Task: estimate the HSE06 result for rhombohedral BaTiO3 [R3m] (-1.5% biaxial strain in the (0001) plane).
Answer: calculated band gap 3.96 eV
Measurements on BaTiO3 (P4mm) find a band gap of 3.3 eV (n-type).

Q: What does PBE give for the indium aluminum phosphide In₅AlP₆ [#6]?
A: The lattice constant a is 7.199 Å, the lattice constant b is 4.158 Å, the lattice constant c is 10.18 Å, the density is 4.286 g/cm³, the mean distance to the nearest neighbour is 2.509 Å and the β of the conventional cell is 90.00 °.

Task: estimate the MACE-MPA-0 (machine-learned potential) result for BaF₆Ge [#166] (ε_biax = +2.4% in the (0001) plane, all other strains zero).
Answer: lowest optical phonon at the zone centre (negative if imaginary) 48.38 cm⁻¹

Task: estimate the optB88-vdW result for Th₂Sn intermetallic [#140].
Answer: density of states within about 0.2 eV of the Fermi level 0.806 states/eV per atom

Q: What does rev-vdW-DF2 give for the platinum palladium sulfide PtPdS₄ [#10]?
A: The calculated band gap is 0.00 eV.

Q: What does SevenNet-l3i5+D3(BJ) (machine-learned potential) give for the tin oxide SnO₂ [#122]?
A: The formation energy is -1.31 eV per atom.
Measurements on SnO2 (rutile, P42/mnm) find a formation enthalpy of -138.8 kcal/mol.

Q: What does HSE06 give for an ultrathin sheet of Mo₂STe₃ (remark: doubtful)?
A: The ionization energy is 5.56 eV.

Task: estimate the PBE+D3(BJ) result for the indium niobium sulfide InNbS₄ [#187] ((0001)-plane biaxial strain: +1.6%).
Answer: volume 20.2 Å³ per atom

Task: estimate the PBE result for Co₃O₇P [#160] (in the Fe₃PO₇ lattice) (remark: doubtful).
Answer: density of states within about 0.4 eV of the Fermi level 0.865 states/eV per atom, spin polarisation near the Fermi level -29.36 % and largest spin moment on one atom 2.637 μB

Task: estimate the r2SCAN result for K2AgVS4 [Fddd].
Answer: electron effective mass 4.65 electron masses

Q: What does LDA give for MoFe2Al [Fm-3m]?
A: The density of states within about 0.2 eV of the Fermi level is 0.920 states/eV per atom, the mean Fermi velocity is 1.891 10⁵ m/s, the spin polarisation near the Fermi level is 68.88 % and the largest spin moment on one atom is 0.401 μB.

Q: What does PBE give for MnAu intermetallic [#12] ((100)-plane biaxial strain: -1%)?
A: The density of states within about 0.4 eV of the Fermi level is 0.762 states/eV per atom and the largest spin moment on one atom is 3.605 μB.
As measured, unstrained MnAu (body-centred tetragonal, c/a < 1, P4/mmm) has an ordered moment of 4.2 μB (for Mn).